PBEsol on rescaled r2SCAN geometries predicts that the Mg_Cu + H_i defect complex in Cu (#225) (108-site supercell, pair separation 3.09 Å, 3 common host neighbors, H coordinated by 6 Cu) (remark: not checked against measurements) has a binding energy Eb (positive values indicate an attractive interaction) of 0.012 eV.
r2SCAN+rVV10 gives one hafnium atom on free-standing monolayer 1H-WS₂ with one tungsten vacancy (remark: this method missed its lab check) a binding energy at the most stable site, relative to the free atom (positive = bound) of 14.15 eV, an E_f at the lowest-energy site (μ_Hf = bulk Hf) of -7.46 eV and an energy at the most stable site relative to an adatom on the pristine sheet of -11.98 eV.
r2SCAN+rVV10 gives single Rh atom on suspended single-layer GaSe with one V_Se in the top face (remark: this method missed its lab check) a binding energy at the most stable site, relative to the free atom (positive = bound) of 6.71 eV, a ΔETS for atom permeation, referenced to the gas-phase atom of -2.75 eV, an E_f at the lowest-energy site (μ_Rh = bulk Rh) of -0.92 eV, a transition-state energy for passing through the sheet, relative to bulk Rh of 3.03 eV, an energy at the most stable site relative to an adatom on the pristine sheet of -4.03 eV and an energy relative to an adatom on the pristine sheet at the transition state for passing through of -0.08 eV.
rev-vdW-DF2 on r2SCAN+rVV10 geometries gives a single V atom on free-standing graphene with a one-ring six-atom hole (remark: the same calculation in r2SCAN+rVV10 missed its lab check) a binding energy at the most stable site, relative to the free atom (positive = bound) of 8.19 eV and an energy at the most stable site relative to an adatom on the pristine sheet of -6.92 eV.
rev-vdW-DF2 on r2SCAN+rVV10 geometries predicts that one W adatom on free-standing monolayer 1H-MoS₂ with a 21.8° pentagon-heptagon tilt boundary containing S-S bonds (remark: the same calculation in r2SCAN+rVV10 missed its lab check) has a binding energy at the most stable site, relative to the free atom (positive = bound) of 9.51 eV and an energy at the most stable site relative to an adatom on the pristine sheet of -7.37 eV.
rev-vdW-DF2 on r2SCAN+rVV10 geometries predicts that Mo single atom on free-standing 1L 1H-MoS₂ with three S column vacancies about one ring (remark: the same calculation in r2SCAN+rVV10 missed its lab check) has a binding energy at the most stable site, relative to the free atom (positive = bound) of 6.38 eV, a ΔETS for atom permeation, referenced to the gas-phase atom of -4.60 eV, an energy at the most stable site relative to an adatom on the pristine sheet of -4.67 eV and an energy relative to an adatom on the pristine sheet at the transition state for passing through of -2.89 eV.
rev-vdW-DF2 on r2SCAN+rVV10 geometries predicts that one Bi atom on free-standing graphene with a four-atom hole (one C and its three neighbours) (remark: the same calculation in r2SCAN+rVV10 missed its lab check) has a binding energy at the most stable site, relative to the free atom (positive = bound) of 1.74 eV, a ΔETS for atom permeation, referenced to the gas-phase atom of 0.97 eV, an energy at the most stable site relative to an adatom on the pristine sheet of -1.56 eV and an energy relative to an adatom on the pristine sheet at the transition state for passing through of 1.16 eV.
rev-vdW-DF2 on r2SCAN+rVV10 geometries predicts that single W atom on unsupported graphene with a six-carbon hole (one ring) functionalized with H, one per rim atom on all 6 rim atoms (remark: the same calculation in r2SCAN+rVV10 missed its lab check; a lower state that displaces an atom of the sheet isn't counted) has a binding energy at the most stable site, relative to the free atom (positive = bound) of 1.61 eV and an energy at the most stable site relative to an adatom on the pristine sheet of -0.94 eV.
RPBE on r2SCAN+rVV10 geometries predicts that single K atom on a freestanding h-BN monolayer with a tetravacancy made by removing one boron atom and its three nearest neighbours (remark: the same calculation in r2SCAN+rVV10 missed its lab check) has a binding energy at the most stable site, relative to the free atom (positive = bound) of 0.39 eV, a ΔETS for atom permeation, referenced to the gas-phase atom of 2.62 eV, an energy at the most stable site relative to an adatom on the pristine sheet of -0.47 eV and an energy relative to an adatom on the pristine sheet at the transition state for passing through of 2.54 eV.
r2SCAN+rVV10 on rev-vdW-DF2 geometries predicts that one bismuth atom on free-standing monolayer 1H-TaS₂ with one tantalum vacancy (remark: this method missed its lab check; noisy, as this method makes the sheet falsely magnetic) has a binding energy at the most stable site, relative to the free atom (positive = bound) of 3.97 eV, a ΔETS for atom permeation, referenced to the gas-phase atom of -2.78 eV, an energy at the most stable site relative to an adatom on the pristine sheet of -2.34 eV and an energy relative to an adatom on the pristine sheet at the transition state for passing through of -1.16 eV.
r2SCAN+rVV10 gives Ni adatom on a free-standing 1H-WS₂ monolayer with two neighbouring V_S2 column vacancies, top and bottom S missing in each (remark: this method missed its lab check) a binding energy at the most stable site, relative to the free atom (positive = bound) of 4.17 eV, a ΔETS for atom permeation, referenced to the gas-phase atom of -2.30 eV, an E_f at the lowest-energy site (μ_Ni = bulk Ni) of 0.67 eV, a transition-state energy for passing through the sheet, relative to bulk Ni of 2.55 eV, an energy at the most stable site relative to an adatom on the pristine sheet of -1.18 eV and an energy relative to an adatom on the pristine sheet at the transition state for passing through of 0.69 eV.
r2SCAN+rVV10 predicts that In adatom on free-standing 1L 1H-MoSe₂ with a V_Mo + 3V_Se defect complex of adjacent sites, cut from the upper face (remark: this method missed its lab check) has a binding energy at the most stable site, relative to the free atom (positive = bound) of 2.77 eV, a ΔETS for atom permeation, referenced to the gas-phase atom of -2.32 eV, an E_f at the lowest-energy site (μ_In = bulk In) of -0.12 eV, a transition-state energy for passing through the sheet, relative to bulk In of 0.33 eV, an energy at the most stable site relative to an adatom on the pristine sheet of -1.56 eV and an energy relative to an adatom on the pristine sheet at the transition state for passing through of -1.11 eV.
RPBE on r2SCAN+rVV10 geometries gives an Cd adatom on substrate-free graphene with a 5/7-ring tilt grain boundary of misorientation 21.8° (remark: the same calculation in r2SCAN+rVV10 missed its lab check) a binding energy at the most stable site, relative to the free atom (positive = bound) of -0.11 eV, a ΔETS for atom permeation, referenced to the gas-phase atom of 9.73 eV, an energy at the most stable site relative to an adatom on the pristine sheet of 0.00 eV and an energy relative to an adatom on the pristine sheet at the transition state for passing through of 9.62 eV.
RPBE on r2SCAN+rVV10 geometries gives Au on free-standing pristine 1L h-BN under +6% biaxial strain (tensile) (remark: the same calculation in r2SCAN+rVV10 missed its lab check) a binding energy at the most stable site, relative to the free atom (positive = bound) of -0.10 eV and a ΔETS for atom permeation, referenced to the gas-phase atom of 6.10 eV.
RPBE on r2SCAN+rVV10 geometries predicts that one Sb atom on free-standing monolayer InSe with one Se vacancy in the upper face (remark: the same calculation in r2SCAN+rVV10 missed its lab check; may not be converged) has a binding energy at the most stable site, relative to the free atom (positive = bound) of 1.80 eV, a ΔETS for atom permeation, referenced to the gas-phase atom of 0.54 eV, an energy at the most stable site relative to an adatom on the pristine sheet of -1.89 eV and an energy relative to an adatom on the pristine sheet at the transition state for passing through of 0.45 eV.
rev-vdW-DF2 on r2SCAN+rVV10 geometries gives one tantalum atom on an unsupported, defect-free monolayer of GaSe (remark: the same calculation in r2SCAN+rVV10 missed its lab check; a lower state that displaces an atom of the sheet isn't counted) a binding energy at the most stable site, relative to the free atom (positive = bound) of 4.66 eV.